First-principles data

amorphous InGaZnO4 (a-InGaZnO4), O atom (bonded to 2 In, 1 Ga and 1 Zn; 2.90 Å from the defect) at interstitial H (charge -1; as H on metal; nearest metals Zn at 1.7 Å, In at 1.8 Å, Ga at 2.9 Å, Zn at 3.0 Å and In at 3.2 Å) by HSE06 on r²SCAN geometries (remark: such values missed their lab check; a learned potential made the glass; usually not the lowest form at this charge; includes a lasting rearrangement of the glass) => ¹⁷O quadrupole coupling C_Q (eQV_zz/h) -2.59 MHz
monoclinic HfO2, Ti in an interstitial position (Ti_i), spin state with total moment 0 μB for defect charge +2 and 1 μB for defect charge +1 by DFT-HSE06 (remark: the spin is unsure; a lower electronic state was found; such barriers missed their lab check, and real ones can be far lower) => classical e⁻ capture barrier (CCD curve crossing, q_initial = +2) 0.16 eV, Eb (Marcus), electron capture, q = +2 0.15 eV
α-cristobalite SiO2(101) with 4.9 single silanols per nm², reaction O-SiH3* + NH2 → O-SiH2* + NH3 (hydrogen abstraction by a radical; following O-H* + SiH3(NiPr2) → O-SiH3* + HNiPr2; the grafted Si is bonded to one O of the surface), 1.63 nm² cell by transition-state theory on rev-vdW-DF2//r²SCAN+rVV10 (remark: not checked against measurements; depends by tenths of an eV on whether the radical is hydrogen-bonded; depends on whether the radical takes a hydrogen bond) => decadic logarithm of the rate of passage over the barrier (s⁻¹ per empty site) starting from gas at 1 Torr and 300 °C 4.9, decadic logarithm of the rate of passage over the barrier (s⁻¹ per empty site) starting from gas at 1 Torr and 400 °C 4.5, log10 of the rate constant (s⁻¹) for reaction from the adsorbed state at 100 °C 10.7, log10 of the rate constant (s⁻¹) for reaction from the adsorbed state at 200 °C 10.8, log10 of the rate constant (s⁻¹) for reaction from the adsorbed state at 300 °C 10.8, log10 of the rate constant (s⁻¹) for reaction from the adsorbed state at 400 °C 10.9
diamond cubic Si in Fd-3m, Zn on Si's site next to a vacancy of Si, net spin 1 μB at charge -1 and 2 μB at charge -2, in a metastable form at charge -2 by DFT-r2SCAN (remark: it has rearranged away from the named sites; the spin is unsure; the carrier changes its orbital on the way; one charge would lose its carrier to a band; from an extrapolated curve; such barriers missed their lab check, and real ones can be far lower) => classical e⁻ capture barrier (CCD curve crossing, q_initial = -1) 0.06 eV
CH3CO(ads) on Ru(10-15) by r²SCAN+rVV10//rev-vdW-DF2 (remark: the same calculation in rev-vdW-DF2 missed its lab check) => formation energy w.r.t. CH4(g) + H2O(g) + H2(g) 1.24 eV
Mo in Im-3m, Br–vacancy complex, vacancies in thermal equilibrium, HBr and H2 partial pressures of 1 bar each, neglecting compound formation by RPBE on rescaled r²SCAN geometries (remark: not checked against measurements) => log10 of the bromine solubility (atoms per host atom) at 100 °C -58.4, log10 of the bromine solubility (atoms per host atom) at 400 °C -34.3, log10 of the bromine solubility (atoms per host atom) at 800 °C -23.0
the reaction BN(C(CH3)(NCH3))(CH3)* → Me-amd* + B* on Ir(111), Me-amd: N,N'-dimethylacetamidinate by harmonic transition-state theory on optB88-vdW//rev-vdW-DF2 (remark: the same calculation in rev-vdW-DF2 missed its lab check on barriers) => lg(k_fwd/s⁻¹) at 200 °C -2.9, lg(k_fwd/s⁻¹) at 300 °C -0.2, lg(k_fwd/s⁻¹) at 400 °C 1.7, log10 of the reverse rate constant in s⁻¹ at 300 °C, per site at unit coverages 7.4
Al(iBu)3 adsorbed on hydroxylated α-Al2O3(0001), with 15.3 bridging OH per nm², molecular adsorption, coverage 0.73 nm⁻² by rev-vdW-DF2//r²SCAN+rVV10 (remark: not checked against measurements) => adsorption energy E_ads (negative = exothermic) -1.59 eV